Simulation summary

rhombohedral Al2Ga3In2As7 (space group R3m, #160); r2SCAN; ΔH_f -0.5 eV/atom
WS (space group P-6m2); r2SCAN-L; ΔH_f 0.2 eV/atom
Mg2ScZrAu2Ag2 (space group P-4m2); vdW-DF3-opt2; ΔH_f -0.5 eV/atom
trigonal ordered Mg0.75Hg0.25Se0.5Te0.5 (space group P3m1, #156); PBEsol; ΔH_f -0.8 eV/atom
RbAlCl6 (space group P1); PBEsol; ΔH_f -1.4 eV/atom
orthorhombic Zr3Ta2 (space group Fmmm, #69); HSE06; ΔH_f 0.2 eV/atom
rhombohedral SrAg4As2 (space group R-3m, #166); r2SCAN+SOC; ΔH_f -0.4 eV/atom
rhombohedral Zn3CaO4 (space group R-3m, #166); PBEsol; ΔH_f -1.7 eV/atom
rhombohedral TlGeI3 (space group R-3, #148); PBEsol; ΔH_f -0.6 eV/atom
InAl3As2SbP (space group Pm); HSE06; ΔH_f -0.4 eV/atom
monoclinic Al5Ti (space group Cm, #8); GAM; ΔH_f -0.2 eV/atom
monoclinic In3Na2Br5 (space group C2/m, #12); GAM; ΔH_f -1.1 eV/atom
TiCoAl2 (space group P4/mmm); mBEEF; ΔH_f -0.4 eV/atom
rhombohedral ordered SnCdS0.5Se1.5 (space group R3m, #160); MACE-MPA-0 (machine-learned potential); ΔH_f -0.5 eV/atom
orthorhombic Rh2GeSb (space group Pmc21, #26); PET-OMAD-S (machine-learned potential); ΔH_f -0.5 eV/atom
monoclinic AlZnLa (space group C2/m, #12); r2SCAN; ΔH_f -0.4 eV/atom
K4Li4TeSe3 (space group Pm); r2SCAN; ΔH_f -1.3 eV/atom
orthorhombic Ti3ScN4 (space group Cmmm, #65); r2SCAN; ΔH_f -2.0 eV/atom
GaAlPBi (space group Pmm2); TM; ΔH_f 0.0 eV/atom
tetragonal ScNaFr2Br2Cl4 (space group I4/mmm, #139); r2SCAN+SOC; ΔH_f -2.3 eV/atom
rhombohedral SiSb2Te4 (space group R-3m, #166); r2SCAN+rVV10; ΔH_f 0.0 eV/atom
Pb2HfTiO6 (space group Imm2); SevenNet-l3i5+D3(BJ) (machine-learned potential); ΔH_f -2.4 eV/atom
orthorhombic ordered Zr0.5Ti0.25Hf0.25O2 (space group C222, #21); TPSS (remark: doubtful: it includes the strain energy of another functional's geometry); ΔH_f -3.4 eV/atom
orthorhombic Zn4AuCuLa2Ge2 (space group Amm2, #38); r2SCAN+D3(BJ); ΔH_f -0.6 eV/atom
La2AlCd (space group P4/mmm); r2SCAN+D4; ΔH_f -0.4 eV/atom
cubic VK3Se4 (space group I-43m, #217); r2SCAN+SOC; ΔH_f -1.2 eV/atom
trigonal ordered Hg0.125Zn0.875Se (space group P3m1, #156); r2SCAN; ΔH_f -0.8 eV/atom
CsRb2InI6 (space group R3); r2SCAN; ΔH_f -1.4 eV/atom
orthorhombic ScBa2AsS3O3 (space group Fmm2, #42); r2SCAN; ΔH_f -2.0 eV/atom
orthorhombic CaS3 (calcium trisulfide) (space group Aea2, #41); BLYP (remark: doubtful: it includes the strain energy of another functional's geometry); ΔH_f -1.0 eV/atom
KBiTi2O6 (space group Pmm2); PBEsol; ΔH_f -2.5 eV/atom
MgPbSnS3 (space group P3m1); PBEsol; ΔH_f -0.8 eV/atom